Computed values

We ran r²SCAN on GdSnN (P4/nmm, #129) and found that its cell volume per atom is 22.5 Å³/atom.
When Cs$_{2}$TlIrCl$_{6}$ (Fm$\bar{3}$m, #225) is calculated with r²SCAN, the cell volume per atom is 30.7 Å³/atom.